First-principles data

r²SCAN run on V₂Re in P-3m1, interstitial H atom (remark: in a cell of 9 atoms) finished: E_b of one added H atom = -0.16 eV, volume change on inserting one H atom = 2.8 Å3
r²SCAN run on NbGeAs in Pnma, interstitial H atom (remark: in a cell of 24 atoms) finished: E_b of one added H atom = -1.26 eV, volume change on inserting one H atom = 6.4 Å3
r²SCAN run on Lu₃Zr₃Ni₂ in Amm2, interstitial H atom finished: E_b of one added H atom = 1.05 eV, volume change on inserting one H atom = 2.1 Å3, total magnetic moment of the cell with one extra H atom relative to the pristine cell = -1.58 Bohr magnetons
r²SCAN run on Ba₆Pd₃Au in P2₁/m, interstitial H atom finished: E_b of one added H atom = 0.52 eV, volume change on inserting one H atom = 18.5 Å3, total magnetic moment of the cell with one extra H atom relative to the pristine cell = 0.00 Bohr magnetons
r²SCAN run on Ta₂NbB₆ in P6/mmm, interstitial H atom finished: E_b of one added H atom = -2.54 eV, volume change on inserting one H atom = 2.8 Å3, total magnetic moment of the cell with one extra H atom relative to the pristine cell = 0.00 Bohr magnetons
r²SCAN+rVV10 run on AlSi₂P in R3m, interstitial H atom (remark: may include the filling of a band) finished: E_b of one added H atom = -1.24 eV
r²SCAN run on Ba₃FeSi₂O₈ in C2/m, interstitial H atom (remark: may include the filling of a band) finished: E_b of one added H atom = -1.25 eV
r²SCAN run on NbMo4As4 in I4/m, interstitial H finished: E_b of one added H atom = -0.44 eV, volume change on inserting one H atom = 3.6 Å3, total magnetic moment of the cell with one extra H atom relative to the pristine cell = 0.00 Bohr magnetons